the technetium silicide TcSi2 (space group I4/mmm) was studied in GGA-PBE, where its energy of formation equals -0.4 eV/atom.
the sodium manganese arsenide NaMnAs (space group P4/nmm) was studied in r²SCAN, where its energy of formation equals -0.7 eV/atom.
Within r²SCAN, the praseodymium indium oxide Pr3InO (space group Pm-3m) is found to have an energy of formation of -1.6 eV/atom.
NaAlV2O7 (space group P21/c) was studied in r²SCAN, where its energy of formation equals -2.7 eV/atom.
Within r²SCAN, SnMg2GeP4 (space group I-42m) is found to have an energy of formation of -0.4 eV/atom.
Within r²SCAN, the lutetium bismuth gold oxide LuBi2AuO4 (space group P4/mmm) is found to have an energy of formation of -1.8 eV/atom.
Within r²SCAN, Li2CuAl intermetallic (space group Fm-3m) is found to have an energy of formation of 0.0 eV/atom.
In2Mg2SeS4 (space group P-3m1) was studied in optB86b-vdW, where its energy of formation equals -1.0 eV/atom.